First-principles data

formula, system, functional, remark, length of the new Hf-O bond in the product [Å]
amorphous InGaZnO4 with 6.9 × 10¹⁴ OH groups/cm², "reaction O-H* + HfCp(NMe2)3 → O-Hf(C5H5)(NMe2)2* + HNMe2 (first ligand exchange), 1.16 nm² cell", r²SCAN+rVV10, one patch of a glass that a learned potential made, 1.93